Calculated properties

Calculations on a vacuum-separated ZrO2 (110) slab containing 4 cation planes and constructed from the nonpolar orthorhombic structure (space group Pbcn) (indexed on a 5.0 × 5.6 × 5.2 Å cell, with 2 H2O taken up on each face per 39 Å² cell) with r2SCAN+rVV10 (remark: not checked against measurements; the Pbcn crystal isn't quite a minimum; it may have no barrier to the lower form; only metastable) yield an average bond length of surface OH bridging 2 metal atoms of 2.18 Å, a mean net Bader charge of OH bridging 2 cations at the surface of -0.70 e, an average bond length of surface OH bridging 3 metal atoms of 2.32 Å and a mean net Bader charge of OH bridging 3 cations at the surface of -0.71 e. Calculations on a free-standing (111) slab of polar orthorhombic (Pca21) Hf0.5Zr0.5O2 with 5 cation layers (polar axis c, Hf and Zr in alternate planes, with 1 × (Cl⁻ added on the positive face and H⁺ added on the negative face) per 45 Å² cell) with r2SCAN+rVV10 (remark: not checked against measurements) yield a ⟨d(M–OH)⟩ for μ_2-OH on the P− face of 2.20 Å and an average net Bader charge of 2-fold cation-coordinated OH at the negative polar surface of -0.71 e.